Calculated properties

Crystal & Space group & System & Functional & Remark & E_f [eV] \\
\hline
HfTaC2 & P4/mmm & neutral C vacancy (next to 4 Hf and 2 Ta), 32-atom cell, from the pure elements & PBEsol & - & 1.23 \\
defect chalcopyrite ZnGa2Te4 & I-4 & neutral Te-on-Zn antisite, 35-atom cell, from the pure elements & PBE & - & 2.28 \\
AuLiO & Cmme, orthorhombic & neutral O vacancy (V_O), 24-atom cell, from the pure elements & PBEsol & - & 2.35 \\
Al2GaIn2Sb5 & Cm, monoclinic & neutral antisite In on the Al sublattice (In_Al) (site 1 of 2), 30-atom cell, from the pure elements & LDA & doubtful: it includes the strain energy of another functional's geometry & -0.07 \\
ordered Sn0.75Ge0.25O2 & Pmm2, orthorhombic & neutral O vacancy (V_O) (site 8 of 8), 24-atom cell, from the pure elements & SevenNet-l3i5 (machine-learned potential) & - & 3.88 \\
ordered Sn0.5Ge0.5O & P4/nmm, tetragonal & neutral Cu interstitial (Cu_i), 32-atom cell, from the pure elements & rVV10 & - & 2.52 \\
rutile iridium(IV) oxide & - & neutral Ir vacancy (V_Ir), 24-atom cell, O-rich & r²SCAN+rVV10 & doubtful: it includes the strain energy of another functional's geometry & 1.09 \\
Mg3S2Se & I-4m2 & neutral O interstitial, 30-atom cell, from the pure elements & PBEsol & - & -0.82 \\
Ru2ZrBa3O9 & P6_3/mmc, hexagonal & neutral O vacancy (V_O) (next to 2 Ru), 30-atom cell, from the pure elements & PW91 & doubtful: it includes the strain energy of another functional's geometry & 3.48 \\
Si5C4Ge & Cm & neutral Si vacancy (next to 2 C), 30-atom cell, from the pure elements & PBEsol & doubtful: it includes the strain energy of another functional's geometry & 1.12 \\
indium digermanate & Fd-3m, cubic & neutral In vacancy (V_In), 44-atom cell, from the pure elements & LDA & - & 8.60 \\
YScGaN3 & P3m1 & neutral Ga vacancy, under -3% of biaxial strain in the (0001) plane, 24-atom cell, from the pure elements & PET-OMat-S (machine-learned potential) & - & 5.60 \\
NbMoSe4 & P-3m1 & neutral Se vacancy (site 3 of 4), 36-atom cell, from the pure elements & PET-OMat-S (machine-learned potential) & doubtful: it includes the strain energy of another functional's geometry & 2.29 \\
CsCl-type HgLi & Pm-3m, cubic & neutral antisite Li on the Hg sublattice (Li_Hg), 32-atom cell, Hg-rich & r2SCAN & doubtful: it includes the strain energy of another functional's geometry & 1.10 \\
Al2GaIn3N6 & P3m1, trigonal & neutral N vacancy (V_N) (next to 1 Al and 3 In), 36-atom cell, from the pure elements & PBE & - & 1.59 \\
AlGa2N3 & P6_3mc, hexagonal & neutral Ga vacancy (V_Ga) (site 2 of 2), 36-atom cell, from the pure elements & PBE & - & 6.99 \\
ordered Ge0.5Si2.5N4 & Pm, monoclinic & neutral Li interstitial (Li_i), 28-atom cell, from the pure elements & PET-OMat-S (machine-learned potential) & - & -0.17 \\
Ga4AlAs5 & Cm & neutral As vacancy (site 1 of 5), 30-atom cell, from the pure elements & PBE & doubtful & 3.21 \\
zinc blende gallium(III) antimonide & - & neutral Sb vacancy (V_Sb), 32-atom cell, Sb-rich & PBEsol & - & 2.93 \\
baddeleyite-type hafnium dioxide & - & neutral O vacancy (V_O) (4-fold site), 24-atom cell, Hf-rich & AM05 & doubtful: it includes the strain energy of another functional's geometry & 1.09 \\
rock salt zirconium(III) nitride & - & neutral H interstitial (H_i), 54-atom cell, Zr-rich & PET-OMat-S (machine-learned potential) & - & 1.35 \\
NbHf2CN2 & P3m1, trigonal & neutral Nb vacancy (V_Nb), 24-atom cell, from the pure elements & MACE-MPA-0 (machine-learned potential) & - & 2.81 \\
Hg2La & P6/mmm, hexagonal & neutral O interstitial (O_i), under -1% of biaxial strain in the (0001) plane, 36-atom cell, La-rich & WC & doubtful: it includes the strain energy of another functional's geometry & -3.43 \\
Mo3WS6Se2 & P-6m2, hexagonal & neutral antisite S on the Mo sublattice (S_Mo) (site 2 of 2), 36-atom cell, from the pure elements & PBE & doubtful: it includes the strain energy of another functional's geometry & 6.07 \\